Calculated properties

| Crystal | Symmetry | Method | Result |
|---|---|---|---|
| TcHg2F6 | P-1 | r²SCAN | hull distance 0.0 meV/atom; atomization energy per atom 3.37 eV atom⁻¹; mass density 6.99 g/cc; DFT+SOC formation energy -1.976 eV atom⁻¹ |
| YLiKF5 | P2_1/c | r²SCAN | hull distance 0.0 meV/atom; atomization energy per atom 5.18 eV atom⁻¹; mass density 3.49 g/cc |